{"compound": "wurtzite GaN", "space_group": "P63mc", "system": "P on N's site next to interstitial H, charge 0, spin 1/2, about Cs symmetry, nucleus: Ga with 4 N at 1.95 to 1.97 Å and 1 H at 2.22 Å, 2.22 Å from the atom with the most spin, mean of 2 alike", "method": "hybrid DFT (HSE06)", "remark": "this charge is never the stable one; the isotropic part lacks core polarization", "principal value of A(⁶⁹Ga) closest to zero [MHz]": -32.6, "⁶⁹Ga principal hyperfine coupling constant (second largest in magnitude) [MHz]": -47.8, "largest-magnitude principal value of the ⁶⁹Ga hyperfine tensor [MHz]": -49.1}